{"compound": "Hf2ZrCu5", "space_group": "I4/mmm", "method": "DFT-r2SCAN", "volume per atom [A^3/atom]": 15}